Computed values

Q: What does DFT-LDA give for LaZnAlGaGe [P4mm] (1 + 1 superlattice)?
A: The average DOS within approximately ±0.4 eV of the Fermi level is 0.455 states/eV per atom.

Q: What does DFT (PBEsol) give for AgAl<sub>2</sub>Au [#2] (2 + 2 superlattice)?
A: The average DOS within approximately ±0.4 eV of the Fermi level is 0.219 states/eV per atom.